Calculated properties

We ran PBE0 on Mg7BiTe8 in Cm (close pair) and found that its calculated maximum bandgap in the neighbourhood of the Fermi energy is 1.982 eV and its calculated ε(lowest unoccupied) − ε(highest occupied) is 1.982 eV. We ran rVV10 on P substituting for S (site 4 of 6) in ScSb3S6 in P21/m (1 in 24) and found that its calculated maximum bandgap in the neighbourhood of the Fermi energy is 0.564 eV and its calculated ε(lowest unoccupied) − ε(highest occupied) is 0.000 eV. When LiScTi2O6 in R3 is calculated with GW (G0W0 from r2SCAN), the calculated maximum bandgap in the neighbourhood of the Fermi energy is 5.192 eV and the calculated ε(lowest unoccupied) − ε(highest occupied) is 5.192 eV. We ran HSE06+D3(BJ) on SiTeI in C2/m (remark: doubtful: differences from other cells or methods may come from unequal k-meshes, smearings or other settings) and found that its calculated maximum bandgap in the neighbourhood of the Fermi energy is 1.790 eV and its calculated ε(lowest unoccupied) − ε(highest occupied) is 1.790 eV. We ran WC on Sn substituting for P in LaCrP2O8 in P-3 (sublattice concentration 1/6) and found that its calculated maximum bandgap in the neighbourhood of the Fermi energy is 2.040 eV and its calculated ε(lowest unoccupied) − ε(highest occupied) is 0.000 eV. When M'-type lutetium orthotantalate is calculated with DD-r2SCANH, the calculated maximum bandgap in the neighbourhood of the Fermi energy is 6.404 eV and the calculated ε(lowest unoccupied) − ε(highest occupied) is 6.404 eV. We ran v2-sregTM on Ge substituting for Sb in LiCa3SbO6 in R-3c (sublattice concentration 1/4) and found that its calculated maximum bandgap in the neighbourhood of the Fermi energy is 3.885 eV and its calculated ε(lowest unoccupied) − ε(highest occupied) is 0.000 eV. We ran DFT-r2SCAN on Ir substituting for Nb in InNbO4 in P2/c (1 in 4) (remark: doubtful) and found that its calculated maximum bandgap in the neighbourhood of the Fermi energy is 1.413 eV.